Calculated properties

## ordered Cu2Te2.5S0.5 (Pmmn)
r2SCAN meta-GGA results
phonon-limited resistivity at 300 K along the most conductive direction (r2SCAN): 72.66 uOhm cm